DFT results

Hf3ZrS8 in P-3m1, two-dimensional structure, layer number N = 1; PBE+D3(BJ); IP: 6.3 eV
SrCaPCl in P4/mmm, (110) slab, 15.2 Å slab; PBEsol+D3(BJ) (remark: doubtful: it includes the strain energy of another functional's geometry); γ_surf: 0.6 J/m^2
Ga3AlIn2N6 in P31m, (10-10) slab, 4.9 Å slab; PBEsol; calculated band gap Eg: 0.7 eV
CdHgSeTe in R3m, (11-20) surface, 8.9 Å film; rev-vdW-DF2; calculated direct band gap: 0.782 eV
Ga2Al3B3N8 in Pm; PBEsol; mean atomic volume: 9 Å³/atom
MgNiF4 in Cmmm, (100) surface, 13.2 Å film; PBEsol; IP: 7.4 eV
YLuCl6 in C2, two-dimensional structure, 3 layers thick; HSE06@PBE; calculated direct band gap: 6.403 eV
face-centered cubic Al, (110) slab, 14.2 Å slab; PBEsol; average nearest-neighbor distance: 2.802 Å; z_max − z_min of the slab's atomic positions: 12.62 Å; smallest interatomic separation: 2.789 Å
Mg14ZnGa in Amm2, gold dopant on a magnesium site (AuMg) (site 7 of 7), 1/28 substitution; PBE (remark: doubtful); ΔE_sub: -1.3 eV
SnPt3S2Se6 in P3m1, chlorine dopant on a selenium site (ClSe) (site 6 of 6), doped with 16.7% chlorine; PBE+D3(BJ) (remark: doubtful); density of states N(E) averaged over approximately EF ± 0.4 eV: 0.345 states/eV per atom
Mg3ZnO4 in Cm; r²SCAN; calculated widest band gap in the vicinity of the Fermi level: 2.768 eV; calculated occupied-unoccupied gap: 2.768 eV
Cd4Te3S in P-43m; CHGNet 0.3.0+D3(BJ) (machine-learned potential); B0: 52 GPa
InBi, slab model of the (100) surface, about 10 Å thick, with phosphorus in place of the outermost bismuth; PBE (remark: doubtful); density of states N(E) averaged over approximately EF ± 0.2 eV: 0.285 states/eV per atom
alpha-cristobalite GeO2 in P41212, (001) slab, 7.2 Å slab; r²SCAN; average nearest-neighbor distance: 1.705 Å; z_max − z_min of the slab's atomic positions: 6.346 Å; smallest interatomic separation: 1.623 Å
Pb2ZrTiO6 in P4mm, indium dopant on a lead site (InPb) (site 2 of 2), 1/8 substitution; PBE; ΔE_sub: 1.0 eV
Ca2TiSnO6 in R3; PBEsol+U; electron band mass: 0.76 m_0
SnSi2Ge3 in Pmn21; SevenNet-l3i5 (machine-learned potential); θD^el: 292.0 K
CoNi3Ge2Si2 in Pm; RPBE (remark: doubtful: it includes the strain energy of another functional's geometry); ΔHf: -0.3 eV per atom
ZrSi2 in Fddd; PBE; density of states N(E) averaged over approximately EF ± 0.2 eV: 0.331 states/eV per atom
NaCuO2 in C2/m, (010) surface, 6.9 Å film; PBE; IP: 4.1 eV
Cu3Sn in Pmmn; LDA (remark: doubtful: it includes the strain energy of another functional's geometry); ΔHf: 0.1 eV per atom; vs measured: formation enthalpy -32.8 kJ/mol (orthorhombic Cu3Ti type)
O3-type NaCrS2 in R-3m, (11-20) surface, 8.8 Å film; LDA; highest spin magnetic moment among all atomic sites: 2.777 μ_B
Ir3Pd2Ni3Si4 in Pm; PBE; mean atomic volume: 13 Å³/atom
TiSi in Cmmm, (100) surface, 3.6 Å film; PBEsol (remark: doubtful); density of states N(E) averaged over approximately EF ± 0.2 eV: 1.016 states/eV per atom